ZrCu7Al5 (space group Imm2) was studied in linear response in r²SCAN, where its electron-phonon coupling λ equals 0.23.
Within r²SCAN+rVV10, Ge$_{5}$As$_{2}$Te$_{8}$ (space group P-3m1, trigonal) is found to have a magnetic moment of 0.00 μB/atom.
YPdGa$_{2}$ (space group Cmcm, orthorhombic) was studied in DFT-r2SCAN, where its bulk modulus equals 107 GPa.
defect chalcopyrite HgGa2Te4 (space group I-4) was studied in r²SCAN+rVV10, where its density equals 6.34 g/cm³, its energy above competing phases equals -20 meV/atom and its cohesive energy equals 2.75 eV/atom. Experiment gives HgGa2Te4 (I-4) a density of 6.42 g/cm³ (tetragonal defect chalcopyrite type, directly measured density).
NbPS (space group Immm, orthorhombic) was studied in r²SCAN with the coupling to phonons, where its Sommerfeld coefficient γ in r2SCAN equals 4.82 mJ/(mol K²).
ZrNbO4 (space group C2/m) was studied in DFT-HSE06, where its calculated band gap equals 1.09 eV.
Within DFT-r2SCAN, the BaAgZn(10-12) surface (space group P-6m2, hexagonal) is found to have a surface energy of 0.62 J/m2.
Within DFT-r2SCAN, the (110) surface of antiperovskite Sc3InC (space group Pm-3m) is found to have a work function of 2.44 eV.